Calculated properties

| Compound | Space group | Case | Method | Result |
|---|---|---|---|---|
| SnGe3Se3Te | No. 38 | biaxial ε_∥ = -1%, (100) plane | DFT-LDA | total energy per atom referenced to zero strain 1.675 meV/atom; mean in-plane stress (negative in compression) -1.115 GPa |
| B20 CoSi | - | ε_[111] = +1%, uniaxial | DFT-LDA | total energy per atom referenced to zero strain 1.038 meV/atom; uniaxial stress (+ tensile, − compressive) 3.343 GPa |
| Au4In3Sn3Sb2 | R3m | +1% biaxial strain in the (0001) plane | PET-OMAD-S (machine-learned potential) | total energy per atom referenced to zero strain 0.246 meV/atom; mean in-plane stress (negative in compression) 0.122 GPa |
| MnNi6Ga | P4/mmm | -1.6% uniaxial strain along [001] | DFT (PBEsol) | total energy per atom referenced to zero strain 1.283 meV/atom; uniaxial stress (+ tensile, − compressive) -2.273 GPa |
| In3Ga4BSb8 | No. 156 | ε_[11-20] = -1.2%, uniaxial | DFT (PBEsol) | total energy per atom referenced to zero strain 1.097 meV/atom; uniaxial stress (+ tensile, − compressive) -0.835 GPa |
| CoIn2 | Fddd | +1.5% uniaxial strain along [001], other dimensions held | r2SCAN meta-GGA | total energy per atom referenced to zero strain 2.093 meV/atom; uniaxial stress (+ tensile, − compressive) 2.490 GPa |
| orthorhombic MoF6 | - | ε_[001] = +1.5%, uniaxial | rev-vdW-DF2 | total energy per atom referenced to zero strain 0.146 meV/atom; uniaxial stress (+ tensile, − compressive) 0.225 GPa |
| HgGa4As4Se | No. 160 | ε_[1-100] = +3.6%, uniaxial | DFT (PBEsol) | total energy per atom referenced to zero strain 8.330 meV/atom; uniaxial stress (+ tensile, − compressive) 3.205 GPa |
| MgZnGeSiAs4 | No. 82 | +2.4% uniaxial deformation along [110], cell otherwise fixed | DFT (PBEsol) | total energy per atom referenced to zero strain 4.359 meV/atom; uniaxial stress (+ tensile, − compressive) 2.546 GPa |
| sodium lanthanum titanium oxide NaLaTi2O6 | No. 123 | +2% (100) biaxial strain, out-of-plane dimension fixed | r2SCAN meta-GGA | total energy per atom referenced to zero strain 12.44 meV/atom; mean in-plane stress (negative in compression) 8.526 GPa |
| ZrCo6P4 | P-6m2 | +2.4% biaxial strain in the (10-10) plane | PET-OMat-S (machine-learned potential) | total energy per atom referenced to zero strain 14.72 meV/atom; mean in-plane stress (negative in compression) 8.256 GPa |
| 15R-ZnS | R3m | +2.25% shear strain between [1-100] and [11-20] | Stillinger-Weber (force field) | total energy per atom referenced to zero strain 0.710 meV/atom; shear stress τ 0.521 GPa |
| Sn4Si9C | No. 8 | +1.6% uniaxial deformation along [001], cell otherwise fixed | HISS+SOC | total energy per atom referenced to zero strain 3.349 meV/atom; uniaxial stress (+ tensile, − compressive) 3.074 GPa |
| intermetallic Y2Pt2In | No. 127 | biaxial ε_∥ = +1.5%, (001) plane | SevenNet-l3i5 (machine-learned potential) | total energy per atom referenced to zero strain 3.310 meV/atom; mean in-plane stress (negative in compression) 1.580 GPa |
| Sc3InAl2N6 | Amm2 | +2.4% uniaxial strain along [010], other dimensions held | DFT (PBEsol) | total energy per atom referenced to zero strain 5.792 meV/atom; uniaxial stress (+ tensile, − compressive) 7.603 GPa |
| In2Ga4Te5Se | Cm | +3% biaxial strain in the (010) plane | r²SCAN+D3(BJ) | total energy per atom referenced to zero strain 7.360 meV/atom; mean in-plane stress (negative in compression) 1.258 GPa |
| Nb5WC3N3 | No. 156 | biaxial ε_∥ = -1.5%, (10-10) plane | PET-OMAD-S (machine-learned potential) | total energy per atom referenced to zero strain 9.687 meV/atom; mean in-plane stress (negative in compression) -9.943 GPa |
| indium gallium arsenide InGaAs2 | No. 156 | +2.4% (10-10) biaxial strain, out-of-plane dimension fixed | PET-MAD-S 1.6 (machine-learned potential) | total energy per atom referenced to zero strain 12.84 meV/atom; mean in-plane stress (negative in compression) 3.159 GPa |
| lead oxide PbO2 | No. 141 | biaxial ε_∥ = +3%, (100) plane | r2SCAN meta-GGA | total energy per atom referenced to zero strain 16.36 meV/atom; mean in-plane stress (negative in compression) 5.070 GPa |
| hexagonal Al4SiC4 | - | +2% uniaxial deformation along [0001], cell otherwise fixed | SevenNet-l3i5 (machine-learned potential) | total energy per atom referenced to zero strain 4.718 meV/atom; uniaxial stress (+ tensile, − compressive) 6.539 GPa |
| barium tin oxide Ba6SnO8 | No. 225 | biaxial ε_∥ = -3%, (001) plane | rigid-ion Morse (force field) | total energy per atom referenced to zero strain 17.36 meV/atom; mean in-plane stress (negative in compression) -4.752 GPa |
| Ga8P7Sb | No. 121 | biaxial ε_∥ = -0.8%, (001) plane | GFN1-xTB (tight binding) | total energy per atom referenced to zero strain 0.958 meV/atom; mean in-plane stress (negative in compression) -0.837 GPa |
| delafossite ScCuO2 | No. 166 | biaxial ε_∥ = +3%, (11-20) plane | DFT (PBEsol) | total energy per atom referenced to zero strain 22.32 meV/atom; mean in-plane stress (negative in compression) 9.393 GPa |
| In5GaAlN7 | R3m | -1.5% uniaxial strain along [0001] | PET-MAD-S 1.6 (machine-learned potential) | total energy per atom referenced to zero strain 3.098 meV/atom; uniaxial stress (+ tensile, − compressive) -5.748 GPa |